With r2SCAN+rVV10//rev-vdW-DF2, we obtain for PH3 adsorbed on Al-terminated Ni2Al3(10-11) (remark: the same calculation in rev-vdW-DF2 missed its lab check on binding energies) an adsorption free energy in the harmonic approximation at 200 °C and 10 Pa of 0.32 eV, an adsorption free energy in the harmonic approximation at 300 °C and 10 Pa of 0.54 eV and an adsorption free energy in the harmonic approximation at 400 °C and 10 Pa of 0.75 eV.